When orthorhombic Ag$_{13}$Al$_3$ (Amm2, No. 38) is calculated with r2SCAN, the mean Bader basin volume (Ag) is 17.9 Å³ and the mean Bader basin volume (Al) is 12.2 Å³. We ran r2SCAN on monoclinic La$_4$Ni$_2$Au (Cc, No. 9) and found that its mean Bader basin volume (La) is 25.4 Å³, its mean Bader basin volume (Ni) is 24.9 Å³ and its mean Bader basin volume (Au) is 32.3 Å³. When orthorhombic Ru$_2$PdAl$_3$ (Cmmm, No. 65) is calculated with r2SCAN, the mean Bader basin volume (Ru) is 22.5 Å³, the mean Bader basin volume (Pd) is 19.9 Å³ and the mean Bader basin volume (Al) is 5.2 Å³. We ran r2SCAN on Ag3Zn4Ga (P4/mmm) and found that its mean Bader basin volume (Ag) is 17.5 Å³, its mean Bader basin volume (Zn) is 14.0 Å³ and its mean Bader basin volume (Ga) is 16.9 Å³. When trigonal LiTlCeBr$_6$ (P$\bar{3}$1c, No. 163) is calculated with r2SCAN+rVV10, the mean Bader basin volume (Li) is 3.9 Å³, the mean Bader basin volume (Tl) is 31.8 Å³, the mean Bader basin volume (Ce) is 18.9 Å³ and the mean Bader basin volume (Br) is 40.5 Å³. We ran r2SCAN on tetragonal Sr$_2$Cu$_3$AgSb$_4$ (P$\bar{4}$m2, No. 115) and found that its mean Bader basin volume (Sr) is 19.8 Å³, its mean Bader basin volume (Cu) is 17.0 Å³, its mean Bader basin volume (Ag) is 21.5 Å³ and its mean Bader basin volume (Sb) is 30.2 Å³. When VRu3Si (Cmcm) is calculated with r2SCAN, the mean Bader basin volume (V) is 8.4 Å³, the mean Bader basin volume (Ru) is 15.5 Å³ and the mean Bader basin volume (Si) is 10.4 Å³. We ran r2SCAN+rVV10 on hexagonal Ca(SeH)I (P6$_3$mc, No. 186) and found that its mean Bader basin volume (Ca) is 14.6 Å³, its mean Bader basin volume (H) is 7.7 Å³, its mean Bader basin volume (Se) is 39.8 Å³ and its mean Bader basin volume (I) is 52.7 Å³. When tetragonal K$_2$Mg$_5$Pb$_3$ (I4/mmm, No. 139) is calculated with r2SCAN, the mean Bader basin volume (K) is 26.2 Å³, the mean Bader basin volume (Mg) is 9.7 Å³ and the mean Bader basin volume (Pb) is 65.9 Å³. We ran r2SCAN on tetragonal YCuBC (P4/nmm, No. 129) and found that its mean Bader basin volume (Y) is 13.3 Å³, its mean Bader basin volume (Cu) is 12.8 Å³, its mean Bader basin volume (B) is 7.7 Å³ and its mean Bader basin volume (C) is 16.6 Å³. When monoclinic K$_2$Rh$_2$GeO$_6$ (C2/m, No. 12) is calculated with r2SCAN, the mean Bader basin volume (K) is 17.6 Å³, the mean Bader basin volume (Rh) is 12.4 Å³, the mean Bader basin volume (Ge) is 6.8 Å³ and the mean Bader basin volume (O) is 12.6 Å³. We ran r2SCAN+U on monoclinic CrSn(SO$_4$)$_2$ (C2/m, No. 12) and found that its mean Bader basin volume (Cr) is 10.3 Å³, its mean Bader basin volume (Sn) is 20.5 Å³, its mean Bader basin volume (S) is 3.6 Å³ and its mean Bader basin volume (O) is 15.2 Å³.